Simulation summary

At the r²SCAN level, Au3 Ge1 in Pmm2 shows a CIELAB lightness of 86, a CIELAB a* of 0.00, a CIELAB b* of 8 and a CIELAB chroma of 8.
According to r²SCAN, Pd3 Sn2 Y1 in P63/mmc has a CIELAB lightness of 76, a CIELAB a* of 1, a CIELAB b* of 6 and a CIELAB chroma of 7.